First-principles data

PBEsol on HSE06 geometries predicts that a Si dopant on an Al site next to a vacancy on the O sublattice in alpha-Al2O3 (charge -2, spin 1/2, about C1 symmetry, nucleus: O with 3 Al at 1.76 to 1.83 Å, 2.74 Å from the atom with the most spin) has a ¹⁷O A_iso of -54.9 MHz, a ¹⁷O dipolar hyperfine coupling T (A∥ = a_iso + 2T) of -7.73 MHz, a ¹⁷O NQCC of 2.74 MHz and a Voronoi atomic spin population ρ of 0.069 electrons.
rev-vdW-DF2 predicts that AlBr2 on Al/Sc-terminated Al3Sc(111) (remark: this method missed its lab check) has an E_form (ref. Al(s), HBr(g), H2(g)) of -3.38 eV.
r2SCAN+rVV10 predicts that the etch step *Ti + *OH + HCl(g) → *Ti-Cl + H2O(g) (HCl turning OH into H2O; once the site has reacted with 1 HCl) on clean rutile TiO2(110) surface (1.15 nm² cell) (remark: sensitive to the slab's thickness) has a ZPE(separated products) − ZPE(separated reactants) of 0.07 eV.
a mean-field microkinetic model on optB88-vdW//rev-vdW-DF2 (worse than guessing on published processes) gives RhSi thermal ALD with sequential Rh(C2H4)2Cp and SiH4 pulses on Si-terminated RhSi(011) (MnP-type cell with b < a < c) (doses: 10 Pa for 2 s then 100 Pa for 10 s, with 5 s purges) (remark: this model missed its lab check; the model has no sink for the precursor's carbon, so any that stays limits growth; self-limited growth, with solid SiC favoured) a net growth per cycle of rhodium at a deposition temperature of 300 °C of 1.2 atoms/nm² and a net growth per cycle of silicon at a deposition temperature of 300 °C of 1.6 atoms/nm².
r2SCAN with semicore states gives an O atom (bonded to 2 In and 2 Zn at 2.02 to 2.16 Å) in a-In-Zn-O (cation ratio In:Zn = 1:2) (defect-free, quenched sample 1) (remark: such values missed their lab check; a learned potential made the glass) a ¹⁷O quadrupolar coupling constant C_Q of 1.74 MHz.
HSE06 predicts that interstitial Al in 4H-SiC (P63mc) (in the lowest form on its migration path) (remark: not checked against measurements) has a minimum eigenvalue of the elastic dipole tensor P(q = +3), electron chemical potential at the VBM (positive for a defect that expands the host) of 7.1 eV, an intermediate principal component of the defect elastic dipole in charge state +3, Fermi energy at the valence-band maximum, positive for a defect that expands the host of 20.4 eV and a P_max(q = +3, E_F = E_VBM), largest eigenvalue of the elastic dipole tensor (positive = expansion) of 20.4 eV.
ωB97X-D3(BJ) predicts that the gas-phase oxidative addition CoCp(CO) + H2O → CoHCp(OH)(CO) has an entropy of activation along the spin-triplet route from free reactants at 298 K (1 bar standard state) of -136.1 J/(mol K) and a change in zero-point energy on going from the free reactants to the triplet transition state of -6.9 kJ mol⁻¹.
transition-state theory on r2SCAN+rVV10 gives the reaction Hf(NMe2)4 → Hf(NMe2)3* + NMe2* (Hf(NMe2)4 = tetrakis(dimethylamido)hafnium) at a full inhibitor layer of p-toluidine (bound by toluidine → C7H8N* + ½ H2; 2.0 per nm²) on bare W(110) (1.48 nm² cell, gas at 10 Pa) (remark: not checked against measurements; a by-product's leaving isn't counted; an unconfirmed saddle; other bonds change too; the inhibitors move aside, over an unknown barrier; with estimated vibrations) a log10 of the site-normalised net rate (s⁻¹) at 150 °C, parallel reactions not considered of -22.7, a log10 of the site-normalised net rate (s⁻¹) at 250 °C, parallel reactions not considered of -19.7 and a log10 of the site-normalised net rate (s⁻¹) at 350 °C, parallel reactions not considered of -17.6.